Calculated properties

MACE-MPA-0 (machine-learned potential) run on CeNiSi2 in Cmcm, -1% biaxial strain in the (001) plane finished: average volume per atom = 16.9 Å³/atom
DFT-PBEsol run on Mg2HgS2Se in P3m1 (remark: doubtful) finished: average high-frequency dielectric constant = 6.732, isotropically averaged refractive index n(λ → ∞) = 2.595